DFT results

transition state for the gas-phase ligand-exchange reaction MoO₂Br₂ + Al(C₂H₅)₃ → MoO₂(C₂H₅)Br + Al(C₂H₅)₂Br, singlet reaction channel
functional: ωB97X-D3(BJ)
Mo-Br distance (breaking bond): 2.38 Å
Mo-Br Mayer bond order (breaking bond): 1.12
Al-C distance (breaking bond): 2.01 Å
Al-C Mayer bond order (breaking bond): 0.87
Mo-C distance (forming bond): 3.15 Å
Mo-C Mayer bond order (forming bond): 0.19

the reaction NH2NH* → NH2* + NH* on Ir(211)
functional: r2SCAN+rVV10//rev-vdW-DF2
remark: not checked against measurements
reaction energy (each species adsorbed separately): -1.86 eV

bare Co(0001), ordered monolayer of the alcohol C8H18O (R-OH → RO* + ½ H2, R = octyl), 5.44 molecules per nm², 2 per cell
functional: rev-vdW-DF2
remark: this kind of calculation missed its lab check; such changes were mostly too negative
change in work function on coating: -2.08 eV

aqueous-phase conversion of CH₃COOH and W(O)₂(OH)(OW(O)₂(OH)) to W(O)₂(OH)(OC(O)(CH₃)) and W(O)₂(OH)₂, 1 M in pure H2O, no dissociation, no explicit solvent waters
functional: PBE0-D3(BJ)/SMD//B3LYP-D4
remark: checked against only a few measurements
Gibbs energy of reaction at 25 °C: 35.3 kJ/mol

single gas-phase pair of neutral Cd and Lu atoms, lowest-energy state found, classical scattering from the repulsive branch, as a function of c.m. collision energy
functional: scalar-relativistic LDA
remark: not checked against measurements
momentum-transfer cross section (at 100 eV): 5.19 Å²
momentum-transfer cross section (at 300 eV): 3.34 Å²
momentum-transfer cross section (at 1000 eV): 1.95 Å²
momentum-transfer cross section (at 3000 eV): 1.11 Å²

C₂H₅ on Al₃Sc(111) with mixed Al/Sc termination, 1.16 nm² of surface per periodic cell
functional: rev-vdW-DF2
work function (7.7 per nm²): 3.28 eV
mean Bader charge per adsorbate (7.7 per nm²): -0.74 e
work function (8.6 per nm²): 3.24 eV
mean Bader charge per adsorbate (8.6 per nm²): -0.74 e
work function (10.3 per nm²): 3.16 eV
mean Bader charge per adsorbate (10.3 per nm²): -0.71 e

CoSi (P213), free-standing 0.66 nm thick (100) film, 12 atomic layers, both faces Co/Si-terminated and cut 0.87 Å above the next Co/Si layer
functional: r²SCAN
remark: magnetic here, unlike the bulk, perhaps spuriously; functionals differ widely on its moments
largest atomic magnetic moment: 0.85 μB
lowest atomic magnetic moment (negative if opposed to the largest): -0.04 μB
net sum of the atomic magnetic moments (per 12-atom cell): 3.16 μB

dissociation of an adsorbed C6 chain into CCCCC* and C* on the Si-terminated CoSi₂(111) surface, chain-C6: a chain of bare carbon atoms
functional: harmonic transition-state theory on rev-vdW-DF2
remark: this method missed its lab check on barriers; the surface itself rearranges; a lower minimum than the products' lies just after the saddle
log10 of the backward rate constant in s⁻¹ (300 °C, per site at unit coverages): 10.0

wurtzite GaN with In on 33.3% of the cation sites, (0001) film at 0% biaxial strain, one quasi-random Ga32In16N48 cell
functional: r²SCAN
remark: not checked against measurements
longitudinal sound speed along c at open circuit: 7.16 km/s

silicon-doped zinc blende GaN, 12.5% of cation sites, with vacancy compensation on 4.17% of cation sites, cell and ions relaxed to zero stress, single Ga₄₀Si₆N₄₈ SQS cell
functional: r2SCAN+rVV10
volume per cation site: 21.94 Å³

clean (111) surface of copper, reaction [C4H9S]* + AlMe2(OiPr) → Me* + [C4H9S]AlMe(OiPr) (AlMe2(OiPr) = isopropoxodimethylaluminium) at a full inhibitor layer of butanethiol (bound by BuSH → C4H9S* + ½ H2; 6.1 per nm²), at a gas pressure of 10 Pa, in a 1.48 nm² simulation cell
functional: transition-state theory on r2SCAN+rVV10
remark: not checked against measurements; from a constrained structure, not a true saddle; with estimated vibrations
log10 of the prefactor of the reaction from the adsorbed state in s⁻¹ (250 °C): 11.8
log10 of the rate constant of the reaction from the adsorbed state in s⁻¹ (250 °C): -22.1

polar orthorhombic hafnium dioxide (Pca2₁, no. 29), N(O)-Hᵢ complex, lowest formation energy configuration for each q
functional: HSE06
remark: not checked against measurements
transition level above valence band (+2/0): 1.54 eV
pressure coefficient of the transition level's height above the valence band (+2/0): -14 meV/GPa
pressure coefficient of the transition level's depth below the conduction band (+2/0): 22 meV/GPa

the gas-phase dissociative electron attachment e⁻ + Hf(NMe2)3(OEt) → Hf(NMe2)3⁻ + OEt
functional: PBE0-D3(BJ)//ωB97X-D3(BJ)
remark: not checked against measurements; a structure keeps a stray imaginary mode
thermochemical threshold energy at 0 K: 4.94 eV

Cl⁻ production by DEA to gas-phase BCl₂(OH) with BCl(OH) as the neutral fragment
functional: ωB97M-V//ωB97X-D3(BJ)
remark: not checked against measurements
thermochemical threshold energy at 0 K: 1.64 eV

the reaction Rh(acac)(CO)2* + H* → Rh(CO)2* + Hacac* on Al/Rh-terminated RhAl(110), Hacac: acetylacetone (enol), acac: acetylacetonate
functional: RPBE//rev-vdW-DF2
remark: this method puts whole depositions too far uphill
reaction energy (each species adsorbed separately): -0.18 eV

Cd at the [12̄10](101̄2) STGB in hcp Ti (tilt axis [12̄10], boundary plane (101̄2)), areal solute density 1/0.81 nm⁻²
functional: RPBE
remark: the same calculation in r2SCAN missed its lab check
segregation energy from a substitutional site in bulk Ti (negative if bound) (most stable site): -0.13 eV